compound  symmetry  case  method  μ(Co) in the lowest-energy state [μB]  defect relaxation volume in the ground state [Å3]  nearest cobalt-hafnium separation in the lowest-energy state [Å]
hafnium monocarbide (HfC)  Fm-3m  Co diffusion via vacancies, on C's site, paired with a vacancy of C  DFT-r2SCAN  1.55  11.2  2.50